First-principles data

HfZrTi2P2 (Pmc21) | r²SCAN (remark: the magnetic order is undecided) | largest atomic magnetic moment 0.20 Bohr magnetons | magnetisation μ0M 0.06 T | magnitude of the spin polarization at the Fermi level 42 % | energy change from FM to the most stable non-FM ordering 1 meV per magnetic atom